Calculated properties

* Q³ α-cristobalite SiO₂(101) surface (4.9 SiOH nm⁻²), band of the bend of OH bonded to Mg and Si (one mode per cell) at the reacting site after the step O-SiMe3* + MgCp2 → O-Mg(C5H5)* + Si(C5H5)Me3 (earlier: SiMe3(NMe2) binds at O-H and loses NMe2 as HNMe2), supercell cross-section 1.6 nm²: rev-vdW-DF2 (remark: such values missed their lab check in r2SCAN+rVV10; the product may have lower forms) harmonic frequency 976 1/cm
* HfO₂ in Pca2₁, substitutional Ti impurity at the Hf site neighboring a substitutional N impurity at the O site, charge 0, spin 1/2, on the O site with 3 Hf at a mean 2.10 Å, about C1 symmetry, nucleus: O with 2 Hf at 2.04 to 2.14 Å and 1 Ti at 2.07 Å, 2.61 Å from the atom with the most spin: r2SCAN on HSE06 geometries (remark: this charge is never the stable one; the electron may be partly the host's own; in a test radical the isotropic part was over 25% off the all-electron value) ¹⁷O isotropic hyperfine coupling constant -10.7 MHz, ¹⁷O anisotropic HFCC A_aniso (A∥ = A_iso + 2A_aniso) -7.19 MHz